Simulation summary

Formula	System	Functional	Remark	Result
gas-phase reaction InMe2(dmp) + H2O → InMe2(OH) + NMe2Pr	dmp: 3-dimethylaminopropyl	transition-state theory on ωB97M(2)//PBE0-D3(BJ)	not checked against measurements; the barrier from the reactants' complex may be much higher	log10 of the effective first-order rate constant in s⁻¹ for 100 Pa of coreactant at 200 °C -6.6; log10 of the effective first-order rate constant in s⁻¹ for 100 Pa of coreactant at 300 °C -5.1; log10 of the effective first-order rate constant in s⁻¹ for 100 Pa of coreactant at 400 °C -3.9
gas-phase reaction AsCl3 + HF → AsFCl2 + HCl	-	transition-state theory on ωB97M-V//PBE0-D3(BJ)	not checked against measurements; the barrier from the reactants' complex may be much higher	log10 of the effective first-order rate constant in s⁻¹ for 100 Pa of coreactant at 200 °C -8.0; log10 of the effective first-order rate constant in s⁻¹ for 100 Pa of coreactant at 300 °C -6.0; log10 of the effective first-order rate constant in s⁻¹ for 100 Pa of coreactant at 400 °C -4.6
gas-phase reaction WO2Cl2 + H2 → WO2HCl + HCl	-	transition-state theory on CCSD(T)//PBE0-D3(BJ)	not checked against measurements	log10 of the effective first-order rate constant in s⁻¹ for 100 Pa of coreactant at 200 °C -12.6; log10 of the effective first-order rate constant in s⁻¹ for 100 Pa of coreactant at 300 °C -9.7; log10 of the effective first-order rate constant in s⁻¹ for 100 Pa of coreactant at 400 °C -7.7
gas-phase reaction BCl3 + H2O → BCl2(OH) + HCl	-	transition-state theory on CCSD(T)//PBE0-D3(BJ)	not checked against measurements; the barrier from the reactants' complex may be much higher	log10 of the effective first-order rate constant in s⁻¹ for 100 Pa of coreactant at 200 °C -2.3; log10 of the effective first-order rate constant in s⁻¹ for 100 Pa of coreactant at 300 °C -1.3; log10 of the effective first-order rate constant in s⁻¹ for 100 Pa of coreactant at 400 °C -0.6
the gas-phase reaction Ge(NEt2)4 + HF → GeF(NEt2)3 + HNEt2	-	transition-state theory on ωB97M(2)//PBE0-D3(BJ)	not checked against measurements; the reactants first form a complex; the barrier from the reactants' complex may be much higher	log10 of the effective first-order rate constant in s⁻¹ for 100 Pa of coreactant at 200 °C 1.5; log10 of the effective first-order rate constant in s⁻¹ for 100 Pa of coreactant at 300 °C 1.5; log10 of the effective first-order rate constant in s⁻¹ for 100 Pa of coreactant at 400 °C 1.6
gas-phase reaction Si(OiPr)4 + H2O → Si(OH)(OiPr)3 + iPrOH	-	transition-state theory on ωB97M(2)//PBE0-D3(BJ)	not checked against measurements; the barrier from the reactants' complex may be much higher	log10 of the effective first-order rate constant in s⁻¹ for 100 Pa of coreactant at 200 °C -9.2; log10 of the effective first-order rate constant in s⁻¹ for 100 Pa of coreactant at 300 °C -7.3; log10 of the effective first-order rate constant in s⁻¹ for 100 Pa of coreactant at 400 °C -5.9
gas-phase reaction GaMe2Cl + HF → GaMe2F + HCl	-	transition-state theory on r2SCAN-D4//PBE0-D3(BJ)	not checked against measurements; the saddle lies below the separated products; the reactants first form a complex; the barrier from the reactants' complex may be much higher	log10 of the effective first-order rate constant in s⁻¹ for 100 Pa of coreactant at 200 °C 4.6; log10 of the effective first-order rate constant in s⁻¹ for 100 Pa of coreactant at 300 °C 4.3; log10 of the effective first-order rate constant in s⁻¹ for 100 Pa of coreactant at 400 °C 4.1
gas-phase reaction GaMe2Cl + H2O → GaMeCl(OH) + CH4	-	transition-state theory on CCSD(T)//PBE0-D3(BJ)	not checked against measurements; the barrier from the reactants' complex may be much higher	log10 of the effective first-order rate constant in s⁻¹ for 100 Pa of coreactant at 200 °C -4.8; log10 of the effective first-order rate constant in s⁻¹ for 100 Pa of coreactant at 300 °C -3.5; log10 of the effective first-order rate constant in s⁻¹ for 100 Pa of coreactant at 400 °C -2.5
gas-phase reaction Ga(NEt2)3 + NH3 → Ga(NH2)(NEt2)2 + HNEt2	-	transition-state theory on ωB97M(2)//PBE0-D3(BJ)	not checked against measurements; the reactants first form a complex; the barrier from the reactants' complex may be much higher	log10 of the effective first-order rate constant in s⁻¹ for 100 Pa of coreactant at 200 °C 1.5; log10 of the effective first-order rate constant in s⁻¹ for 100 Pa of coreactant at 300 °C 1.5; log10 of the effective first-order rate constant in s⁻¹ for 100 Pa of coreactant at 400 °C 1.6
the gas-phase reaction Ge(OEt)4 + NH3 → Ge(NH2)(OEt)3 + EtOH	-	transition-state theory on ωB97M-V//PBE0-D3(BJ)	not checked against measurements; the barrier from the reactants' complex may be much higher	log10 of the effective first-order rate constant in s⁻¹ for 100 Pa of coreactant at 200 °C -6.4; log10 of the effective first-order rate constant in s⁻¹ for 100 Pa of coreactant at 300 °C -4.9; log10 of the effective first-order rate constant in s⁻¹ for 100 Pa of coreactant at 400 °C -3.8
gas-phase reaction POCl3 + NH3 → POCl2(NH2) + HCl	-	transition-state theory on ωB97M-V//PBE0-D3(BJ)	not checked against measurements; the barrier from the reactants' complex may be much higher	log10 of the effective first-order rate constant in s⁻¹ for 100 Pa of coreactant at 200 °C -8.6; log10 of the effective first-order rate constant in s⁻¹ for 100 Pa of coreactant at 300 °C -6.6; log10 of the effective first-order rate constant in s⁻¹ for 100 Pa of coreactant at 400 °C -5.2
gas-phase reaction GaMe2(OiPr) + H2O → GaMe(OH)(OiPr) + CH4	-	transition-state theory on ωB97M-V//PBE0-D3(BJ)	not checked against measurements; the barrier from the reactants' complex may be much higher	log10 of the effective first-order rate constant in s⁻¹ for 100 Pa of coreactant at 200 °C -5.3; log10 of the effective first-order rate constant in s⁻¹ for 100 Pa of coreactant at 300 °C -4.0; log10 of the effective first-order rate constant in s⁻¹ for 100 Pa of coreactant at 400 °C -3.0
the gas-phase reaction Zr(OiPr)4 + H2S → Zr(OiPr)3(SH) + iPrOH	-	transition-state theory on ωB97M(2)//PBE0-D3(BJ)	not checked against measurements; the saddle lies below the separated products; the barrier from the reactants' complex may be much higher	log10 of the effective first-order rate constant in s⁻¹ for 100 Pa of coreactant at 200 °C -0.7; log10 of the effective first-order rate constant in s⁻¹ for 100 Pa of coreactant at 300 °C -0.4; log10 of the effective first-order rate constant in s⁻¹ for 100 Pa of coreactant at 400 °C -0.2
gas-phase reaction RuF5 + SiH4 → RuHF4 + SiH3F	-	transition-state theory on PBE0-D3(BJ)	not checked against measurements; the reactants first form a complex; oxidative addition wasn't searched	log10 of the effective first-order rate constant in s⁻¹ for 100 Pa of coreactant at 400 °C 6.2
the gas-phase reaction ZnEt2 + H2O → ZnEt(OH) + C2H6	-	transition-state theory on ωB97M(2)//PBE0-D3(BJ)	not checked against measurements; the barrier from the reactants' complex may be much higher	log10 of the effective first-order rate constant in s⁻¹ for 100 Pa of coreactant at 200 °C -6.2; log10 of the effective first-order rate constant in s⁻¹ for 100 Pa of coreactant at 300 °C -4.6; log10 of the effective first-order rate constant in s⁻¹ for 100 Pa of coreactant at 400 °C -3.5
gas-phase reaction Se(NEt2)2 + NH3 → Se(NH2)(NEt2) + HNEt2	-	transition-state theory on PBE0-D3(BJ)//ωB97M-V	not checked against measurements; the barrier from the reactants' complex may be much higher	log10 of the effective first-order rate constant in s⁻¹ for 100 Pa of coreactant at 200 °C -12.0; log10 of the effective first-order rate constant in s⁻¹ for 100 Pa of coreactant at 300 °C -9.5; log10 of the effective first-order rate constant in s⁻¹ for 100 Pa of coreactant at 400 °C -7.8
gas-phase reaction AlHMe2 + NH3 → AlHMe(NH2) + CH4	-	transition-state theory on r2SCAN-D4//PBE0-D3(BJ)	not checked against measurements; the barrier from the reactants' complex may be much higher	log10 of the effective first-order rate constant in s⁻¹ for 100 Pa of coreactant at 200 °C 2.6; log10 of the effective first-order rate constant in s⁻¹ for 100 Pa of coreactant at 300 °C 2.6; log10 of the effective first-order rate constant in s⁻¹ for 100 Pa of coreactant at 400 °C 2.7
gas-phase reaction P(OEt)3 + H2O → P(OH)(OEt)2 + EtOH	-	transition-state theory on ωB97M(2)//PBE0-D3(BJ)	not checked against measurements; the barrier from the reactants' complex may be much higher	log10 of the effective first-order rate constant in s⁻¹ for 100 Pa of coreactant at 200 °C -15.9; log10 of the effective first-order rate constant in s⁻¹ for 100 Pa of coreactant at 300 °C -12.7; log10 of the effective first-order rate constant in s⁻¹ for 100 Pa of coreactant at 400 °C -10.5
the gas-phase reaction B(OtBu)3 + H2S → B(OtBu)2(SH) + tBuOH	-	transition-state theory on CCSD(T)//PBE0-D3(BJ)	not checked against measurements; the barrier from the reactants' complex may be much higher	log10 of the effective first-order rate constant in s⁻¹ for 100 Pa of coreactant at 200 °C -11.7; log10 of the effective first-order rate constant in s⁻¹ for 100 Pa of coreactant at 300 °C -9.3; log10 of the effective first-order rate constant in s⁻¹ for 100 Pa of coreactant at 400 °C -7.5
gas-phase reaction La(iPrCp)3 + H2O → La(iPrCp)2(OH) + iPrCpH	-	transition-state theory on ωB97M(2)//PBE0-D3(BJ)	not checked against measurements; the saddle lies below the separated products; the barrier from the reactants' complex may be much higher	log10 of the effective first-order rate constant in s⁻¹ for 100 Pa of coreactant at 200 °C -1.8; log10 of the effective first-order rate constant in s⁻¹ for 100 Pa of coreactant at 300 °C -1.0; log10 of the effective first-order rate constant in s⁻¹ for 100 Pa of coreactant at 400 °C -0.5
gas-phase reaction AlMe2Cl + H2O → AlMeCl(OH) + CH4	-	transition-state theory on PBE0-D3(BJ)	not checked against measurements; the reactants first form a complex; the barrier from the reactants' complex may be much higher	log10 of the effective first-order rate constant in s⁻¹ for 100 Pa of coreactant at 200 °C 4.3; log10 of the effective first-order rate constant in s⁻¹ for 100 Pa of coreactant at 300 °C 4.0; log10 of the effective first-order rate constant in s⁻¹ for 100 Pa of coreactant at 400 °C 3.8
the gas-phase reaction Ta(OEt)5 + H2S → Ta(OEt)4(SH) + EtOH	-	transition-state theory on PBE0-D3(BJ)	not checked against measurements; the saddle lies below the separated products; the barrier from the reactants' complex may be much higher	log10 of the effective first-order rate constant in s⁻¹ for 100 Pa of coreactant at 200 °C 1.1; log10 of the effective first-order rate constant in s⁻¹ for 100 Pa of coreactant at 300 °C 1.2; log10 of the effective first-order rate constant in s⁻¹ for 100 Pa of coreactant at 400 °C 1.3
gas-phase reaction RuF3 + H2 → RuHF2 + HF	-	transition-state theory on PBE0-D3(BJ)	not checked against measurements; oxidative addition wasn't searched	log10 of the effective first-order rate constant in s⁻¹ for 100 Pa of coreactant at 200 °C 0.3; log10 of the effective first-order rate constant in s⁻¹ for 100 Pa of coreactant at 300 °C 1.0; log10 of the effective first-order rate constant in s⁻¹ for 100 Pa of coreactant at 400 °C 1.4
gas-phase reaction PEt3 + HF → PEt2F + C2H6	-	transition-state theory on PBE0-D3(BJ)	not checked against measurements; the barrier from the reactants' complex may be much higher	log10 of the effective first-order rate constant in s⁻¹ for 100 Pa of coreactant at 200 °C -23.5; log10 of the effective first-order rate constant in s⁻¹ for 100 Pa of coreactant at 300 °C -18.8; log10 of the effective first-order rate constant in s⁻¹ for 100 Pa of coreactant at 400 °C -15.5